Simulation summary

At the LDA level, BaScP₂O₈ (space group P3̄m1) shows a density of states within about 0.4 eV of the Fermi energy of 0.661 states/eV per atom.
At the optB88-vdW level, CsCl-type RhIn shows a density of states within about 0.4 eV of the Fermi energy of 0.526 states/eV per atom.
At the BLYP level, a neutral Rh-on-Zr antisite in Zr₄RhGa (space group I422) (24-atom cell) shows a density of states within about 0.4 eV of the Fermi energy of 1.071 states/eV per atom.
According to r2SCAN+D3(BJ), a neutral Pd vacancy in CaPdAu (space group C2/m) (36-atom cell) has a density of states within about 0.4 eV of the Fermi energy of 0.349 states/eV per atom.
At the MS1 level, Nb₃MoN₄ (space group P6̄m2) shows a density of states within about 0.4 eV of the Fermi energy of 0.323 states/eV per atom.
At the r2SCAN+SOC level, a neutral C vacancy in ZrTiCSe (space group P6₃mc) (32-atom cell) shows a density of states within about 0.4 eV of the Fermi energy of 0.420 states/eV per atom.
According to GFN1-xTB (tight binding), S-site As (site 3 of 7) in TaMo₃S₇Se (space group P3m1) (1 in 28) (remark: doubtful: it relaxed to a cell whose proportions differ from the given one's by over 8%) has a density of states within about 0.4 eV of the Fermi energy of 0.266 states/eV per atom.
According to PBEsol, Ge-site Sb in Ag₂GeSSe₂ (space group Cmc2₁) (1 in 6) has a density of states within about 0.4 eV of the Fermi energy of 0.320 states/eV per atom.
According to TM, vanadium-site W in B2 VRu (space group Pm3̄m) (1 in 16) has a density of states within about 0.4 eV of the Fermi energy of 1.335 states/eV per atom.
At the N12 level, Au2Cu2Sn (space group I4mm) shows a density of states within about 0.4 eV of the Fermi energy of 0.289 states/eV per atom.
At the HSE06 level, Bi-I (remark: doubtful) shows a density of states within about 0.4 eV of the Fermi energy of 0.110 states/eV per atom.
According to r2SCAN+SOC, Ag₂CuAl (space group P2/m) has a density of states within about 0.4 eV of the Fermi energy of 0.271 states/eV per atom.
At the vdW-DF2 level, a neutral Ir vacancy (5-fold site) in ThIr₂Ge₂ (space group P4/nmm) (40-atom cell) shows a density of states within about 0.4 eV of the Fermi energy of 0.526 states/eV per atom.
According to OFR2, Y-site Lu (6-fold site) in Y₈CP₃Se₃ (space group R3̄m) (1 in 16) has a density of states within about 0.4 eV of the Fermi energy of 0.479 states/eV per atom.
According to r²SCAN, Ni-site Mn (next to 2 Ag, 4 Cu, 4 Ni and 2 Sn) in Ni₈AgCu₄Sn₃ (space group Pmmm) (1 in 16) has a density of states within about 0.4 eV of the Fermi energy of 0.474 states/eV per atom, a degree of spin polarisation around EF of -6.51 %, a cell spin magnetic moment of 3.898 μ_B and a largest single-site spin moment (m_max) of 3.928 μ_B.
According to HSE06, Rh-site Ag in CeCo4B4-type YRh₄B₄ (6.25% Ag) has a density of states within about 0.4 eV of the Fermi energy of 0.286 states/eV per atom.